Calculated properties

## amorphous In-Zn oxide (In:Zn = 1:2), O atom (bonded to 2 In and 2 Zn; 3.03 Å from the defect) at an O vacancy (charge 0; the missing O was bonded to 3 In and 1 Zn; nearest metals In at 1.2 Å, Zn at 2.1 Å, In at 2.3 Å, In at 3.1 Å and In at 3.2 Å)
r2SCAN meta-GGA results
remark: such values missed their lab check; a learned potential made the glass; the structure isn't a minimum in HSE06
¹⁷O quadrupole coupling constant (C_Q): 3.03 MHz
η (EFG): 0.20

## amorphous InGaZnO4, O atom (bonded to 1 Ga and 2 Zn; 3.66 Å from the defect) at interstitial H (charge -1; as a hydroxyl; nearest metals Ga at 2.2 Å, Zn at 2.3 Å, Ga at 2.7 Å, Ga at 2.7 Å and In at 3.0 Å)
HSE06 on r²SCAN geometries results
remark: such values missed their lab check; a learned potential made the glass; metals trap two of the electrons, and in HSE06 such forms are almost never as stable as charge +1
¹⁷O quadrupole coupling constant (C_Q): -3.40 MHz

## amorphous In-Zn mixed oxide with a molar In-to-Zn ratio of 1:1, O atom (bonded to 2 In and 2 Zn; 3.70 Å from the defect) at interstitial H (charge +1; as a hydroxyl; nearest metals Zn at 2.4 Å, In at 2.5 Å, Zn at 2.6 Å, In at 2.7 Å and Zn at 2.7 Å)
r2SCAN meta-GGA results
remark: such values missed their lab check; a learned potential made the glass; includes a lasting rearrangement of the glass
¹⁷O quadrupole coupling constant (C_Q): -1.60 MHz
η (EFG): 0.41

## amorphous mixed oxide of indium, gallium and zinc in the atomic proportions 4:2:3, O atom (bonded to 1 In, 1 Ga and 2 Zn; 3.74 Å from the defect) at interstitial H (charge -1; as a hydroxyl; nearest metals Zn at 2.6 Å, In at 2.6 Å, In at 2.7 Å, Ga at 2.8 Å and Ga at 3.1 Å)
r2SCAN meta-GGA results
remark: such values missed their lab check; a learned potential made the glass; it may ionize in a larger cell; metals trap two of the electrons, and in HSE06 such forms are almost never as stable as charge +1
¹⁷O quadrupole coupling constant (C_Q): -1.52 MHz
η (EFG): 0.71

## amorphous mixed oxide of indium, gallium and zinc in the atomic proportions 4:1:1, O atom (bonded to 2 In, 1 Ga and 1 Zn at 1.90 to 2.32 Å), no defects, quench #3
HSE06 on r²SCAN geometries results
remark: such values missed their lab check; a learned potential made the glass
¹⁷O quadrupole coupling constant (C_Q): -3.06 MHz

## amorphous In-Ga mixed oxide with a molar In-to-Ga ratio of 3:1, O atom (bonded to 2 In and 2 Ga at 1.91 to 2.37 Å), no defects, quench #3
r2SCAN meta-GGA results
remark: such values missed their lab check; a learned potential made the glass
¹⁷O quadrupole coupling constant (C_Q): 3.28 MHz
η (EFG): 0.36

## amorphous In-Zn mixed oxide with a molar In-to-Zn ratio of 5:1, O atom (bonded to 3 In and 1 Zn; 3.64 Å from the defect) at an O vacancy (charge 0; the missing O was bonded to 4 In; nearest metals In at 2.0 Å, In at 2.1 Å, In at 2.3 Å, In at 2.4 Å and In at 3.5 Å)
HSE06 on r²SCAN geometries results
remark: such values missed their lab check; a learned potential made the glass; it may ionize in a larger cell
¹⁷O quadrupole coupling constant (C_Q): -2.42 MHz

## am-Ga2O3, O atom (bonded to 3 Ga; 3.79 Å from the defect) (the higher in coupling of 2 such) at interstitial H (charge -1; as H on metal; nearest metals Ga at 1.6 Å, Ga at 2.0 Å, Ga at 2.7 Å, Ga at 2.8 Å and Ga at 3.2 Å)
LAK on r²SCAN geometries results
remark: such values missed their lab check; a learned potential made the glass; usually not the lowest form at this charge
¹⁷O quadrupole coupling constant (C_Q): 5.47 MHz

## amorphous mixed oxide of indium, gallium and zinc in the atomic proportions 1:4:1, O atom (bonded to 1 In and 2 Ga at 1.83 to 2.15 Å), no defects, quench #2
HSE06 on r²SCAN geometries results
remark: such values missed their lab check; a learned potential made the glass
¹⁷O quadrupole coupling constant (C_Q): 5.11 MHz

## amorphous In-Ga-Zn oxide (In:Ga:Zn = 5:1:6), O atom (bonded to 1 In and 3 Zn at 1.95 to 2.20 Å), defect-free, quenched sample 4
r2SCAN meta-GGA results
remark: such values missed their lab check; a learned potential made the glass
¹⁷O quadrupole coupling constant (C_Q): 3.95 MHz
η (EFG): 0.64

## amorphous In-Zn mixed oxide with a molar In-to-Zn ratio of 1:5, O atom (bonded to 1 In and 3 Zn; 3.78 Å from the defect) at an O vacancy holding two H (charge +2; as one H on metal and a hydroxyl; the missing O was bonded to 1 In and 3 Zn; nearest metals Zn at 1.9 Å, Zn at 2.2 Å, In at 2.3 Å, Zn at 2.8 Å and Zn at 3.1 Å)
r2SCAN meta-GGA results
remark: such values missed their lab check; a learned potential made the glass
¹⁷O quadrupole coupling constant (C_Q): -2.63 MHz
η (EFG): 0.24

## amorphous mixed oxide of indium, gallium and zinc in the atomic proportions 2:2:1, O atom (bonded to 1 In and 2 Zn; 3.67 Å from the defect) at interstitial H (charge +1; as a hydroxyl; nearest metals Ga at 2.4 Å, Ga at 2.4 Å, In at 2.9 Å, In at 3.1 Å and Ga at 3.1 Å)
LAK on r²SCAN geometries results
remark: such values missed their lab check; a learned potential made the glass
¹⁷O quadrupole coupling constant (C_Q): 4.92 MHz

## amorphous mixed oxide of indium, gallium and zinc in the atomic proportions 1:2:1, O atom (bonded to 1 In, 1 Ga and 2 Zn at 1.96 to 2.17 Å), no defects, quench #1
r2SCAN meta-GGA results
remark: such values missed their lab check; a learned potential made the glass
¹⁷O quadrupole coupling constant (C_Q): 3.63 MHz
η (EFG): 0.79

## amorphous mixed oxide of indium, gallium and zinc in the atomic proportions 2:1:1, O atom (bonded to 1 In, 1 Ga and 1 Zn; 3.93 Å from the defect) at interstitial H (charge +1; as a hydroxyl; nearest metals Zn at 2.4 Å, In at 2.6 Å, Zn at 2.6 Å, Ga at 2.7 Å and In at 2.8 Å)
LAK on r²SCAN geometries results
remark: such values missed their lab check; a learned potential made the glass; includes a lasting rearrangement of the glass
¹⁷O quadrupole coupling constant (C_Q): 5.57 MHz

## amorphous Ga-Zn mixed oxide with a molar Ga-to-Zn ratio of 1:1, O atom (bonded to 2 Ga and 1 Zn; 2.84 Å from the defect) at an O vacancy (charge 0; the missing O was bonded to 3 Ga; nearest metals Ga at 1.5 Å, Ga at 1.7 Å, Ga at 2.7 Å, Zn at 3.1 Å and Zn at 3.2 Å)
LAK on r²SCAN geometries results
remark: such values missed their lab check; a learned potential made the glass
¹⁷O quadrupole coupling constant (C_Q): 5.47 MHz

## amorphous In-Ga mixed oxide with a molar In-to-Ga ratio of 2:1, O atom (bonded to 2 In and 2 Ga at 1.90 to 2.33 Å), no defects, quench #2
LAK on r²SCAN geometries results
remark: such values missed their lab check; a learned potential made the glass
¹⁷O quadrupole coupling constant (C_Q): 2.08 MHz

## amorphous Ga-Zn mixed oxide with a molar Ga-to-Zn ratio of 1:5, O atom (bonded to 1 Ga and 2 Zn at 1.82 to 1.97 Å) (the lower in coupling of 2 such), no defects, quench #1
LAK on r²SCAN geometries results
remark: such values missed their lab check; a learned potential made the glass
¹⁷O quadrupole coupling constant (C_Q): 4.97 MHz

## amorphous In-Ga-Zn oxide (In:Ga:Zn = 1:3:6), O atom (bonded to 1 Ga and 2 Zn at 1.81 to 1.94 Å), defect-free, quenched sample 4
LAK on r²SCAN geometries results
remark: such values missed their lab check; a learned potential made the glass
¹⁷O quadrupole coupling constant (C_Q): 3.78 MHz

## amorphous Ga-Zn mixed oxide with a molar Ga-to-Zn ratio of 5:1, O atom (bonded to 3 Ga; 3.52 Å from the defect) at an O vacancy holding two H (charge 0; as two H on metals; the missing O was bonded to 2 Ga and 2 Zn; nearest metals Zn at 1.8 Å, Ga at 2.0 Å, Ga at 2.1 Å, Zn at 2.3 Å and Ga at 3.3 Å)
LAK on r²SCAN geometries results
remark: such values missed their lab check; a learned potential made the glass; the sign means little, as η is near 1
¹⁷O quadrupole coupling constant (C_Q): -3.89 MHz

## am-In2O3, O atom (bonded to 4 In at 2.07 to 2.47 Å), no defects, quench #1
r2SCAN meta-GGA results
remark: such values missed their lab check; a learned potential made the glass
¹⁷O quadrupole coupling constant (C_Q): 5.56 MHz
η (EFG): 0.45

## amorphous mixed oxide of indium, gallium and zinc in the atomic proportions 10:1:1, O atom (of a hydroxyl; neighbours In at 2.07 Å (which has 6 O), In at 2.26 Å (6 O); H at 0.984 Å; 0.98 Å from the defect) at interstitial H (charge +1; as a hydroxyl; nearest metals Ga at 2.4 Å, In at 2.6 Å, In at 2.9 Å, In at 3.1 Å and In at 3.3 Å)
LAK on r²SCAN geometries results
remark: such values missed their lab check; a learned potential made the glass; includes a lasting rearrangement of the glass
¹⁷O quadrupole coupling constant (C_Q): -5.39 MHz
η (EFG): 0.58

## amorphous mixed oxide of indium, gallium and zinc in the atomic proportions 2:1:2, O atom (bonded to 1 In and 2 Ga; to 2 In and 2 Ga without the defect; 3.04 Å from the defect) at an O vacancy (charge 0; the missing O was bonded to 1 In, 1 Ga and 2 Zn; nearest metals Zn at 1.6 Å, Ga at 1.8 Å, Zn at 1.8 Å, In at 2.9 Å and Zn at 3.4 Å)
HSE06 on r²SCAN geometries results
remark: such values missed their lab check; a learned potential made the glass
¹⁷O quadrupole coupling constant (C_Q): 4.73 MHz

## amorphous In-Zn mixed oxide with a molar In-to-Zn ratio of 1:3, O atom (bonded to 1 In and 3 Zn; to 1 In and 4 Zn without the defect; 2.96 Å from the defect) at interstitial H (charge -1; as a hydroxyl; nearest metals Zn at 2.2 Å, Zn at 2.3 Å, In at 2.5 Å, In at 2.6 Å and In at 2.6 Å)
r2SCAN meta-GGA results
remark: such values missed their lab check; a learned potential made the glass; it may ionize in a larger cell; metals trap two of the electrons, and in HSE06 such forms are almost never as stable as charge +1; includes a lasting rearrangement of the glass
¹⁷O quadrupole coupling constant (C_Q): 2.09 MHz
η (EFG): 0.86

## amorphous mixed oxide of indium, gallium and zinc in the atomic proportions 3:2:1, O atom (bonded to 3 In and 1 Zn at 2.09 to 2.22 Å), no defects, quench #1
r2SCAN meta-GGA results
remark: such values missed their lab check; a learned potential made the glass
¹⁷O quadrupole coupling constant (C_Q): 3.65 MHz
η (EFG): 0.70

## amorphous mixed oxide of indium, gallium and zinc in the atomic proportions 3:1:1, O atom (bonded to 3 In and 1 Ga; 3.27 Å from the defect) at interstitial H (charge -1; as H on metal; nearest metals Zn at 1.7 Å, In at 1.9 Å, Zn at 2.5 Å, Ga at 3.0 Å and In at 3.1 Å)
HSE06 on r²SCAN geometries results
remark: such values missed their lab check; a learned potential made the glass; usually not the lowest form at this charge; the sign means little, as η is near 1
¹⁷O quadrupole coupling constant (C_Q): -2.66 MHz

## amorphous mixed oxide of indium, gallium and zinc in the atomic proportions 1:1:2, O atom (bonded to 1 In, 1 Ga and 1 Zn; 2.99 Å from the defect) at interstitial H (charge +1; as a hydroxyl; nearest metals Zn at 2.5 Å, Zn at 2.6 Å, Zn at 2.6 Å, Zn at 2.9 Å and Zn at 3.0 Å)
HSE06 on r²SCAN geometries results
remark: such values missed their lab check; a learned potential made the glass; includes a lasting rearrangement of the glass
¹⁷O quadrupole coupling constant (C_Q): 5.45 MHz

## amorphous mixed oxide of indium, gallium and zinc in the atomic proportions 3:1:2, O atom (bonded to 1 Ga and 3 Zn at 1.89 to 2.11 Å), no defects, quench #6
r²SCAN with semicore states results
remark: such values missed their lab check; a learned potential made the glass
¹⁷O quadrupole coupling constant (C_Q): -1.92 MHz

## amorphous In-Ga-Zn oxide (In:Ga:Zn = 5:1:3), O atom (bonded to 1 Ga and 2 Zn; 3.02 Å from the defect) at an O vacancy holding one H (charge +1; as H on metal; the missing O was bonded to 1 Ga and 2 Zn; nearest metals Ga at 1.9 Å, Zn at 2.0 Å, Zn at 2.3 Å, In at 3.0 Å and Ga at 3.4 Å)
HSE06 on r²SCAN geometries results
remark: such values missed their lab check; a learned potential made the glass
¹⁷O quadrupole coupling constant (C_Q): 5.60 MHz

## amorphous mixed oxide of indium, gallium and zinc in the atomic proportions 1:3:2, O atom (bonded to 3 Ga and 1 Zn; 2.67 Å from the defect) at an O vacancy holding one H (charge -1; as H on metal; the missing O was bonded to 1 Ga and 3 Zn; nearest metals Ga at 1.6 Å, Zn at 1.6 Å, Ga at 2.0 Å, Ga at 3.2 Å and Ga at 3.3 Å)
LAK on r²SCAN geometries results
remark: such values missed their lab check; a learned potential made the glass; it may ionize in a larger cell; metals trap two of the electrons, and in HSE06 such forms are almost never as stable as charge +1
¹⁷O quadrupole coupling constant (C_Q): -2.18 MHz

## amorphous In-Ga-Zn oxide (In:Ga:Zn = 1:1:4), O atom (bonded to 1 In, 1 Ga and 2 Zn at 1.84 to 2.24 Å), defect-free, quenched sample 2
HSE06 on r²SCAN geometries results
remark: such values missed their lab check; a learned potential made the glass
¹⁷O quadrupole coupling constant (C_Q): 3.48 MHz

## amorphous In-Ga mixed oxide with a molar In-to-Ga ratio of 1:2, O atom (bonded to 2 In and 1 Ga; 1.99 Å from the defect) at an O vacancy (charge +2; the missing O was bonded to 4 In; nearest metals In at 2.0 Å, In at 2.2 Å, In at 2.5 Å, Ga at 3.2 Å and In at 3.5 Å)
HSE06 on r²SCAN geometries results
remark: such values missed their lab check; a learned potential made the glass; includes a lasting rearrangement of the glass
¹⁷O quadrupole coupling constant (C_Q): 5.03 MHz

## amorphous In-Ga mixed oxide with a molar In-to-Ga ratio of 1:1, O atom (bonded to 2 In and 1 Ga; 3.02 Å from the defect) at an O vacancy (charge +2; the missing O was bonded to 1 In and 2 Ga; nearest metals Ga at 1.7 Å, Ga at 1.8 Å, In at 2.1 Å, Ga at 3.0 Å and Ga at 3.2 Å)
LAK on r²SCAN geometries results
remark: such values missed their lab check; a learned potential made the glass
¹⁷O quadrupole coupling constant (C_Q): 5.73 MHz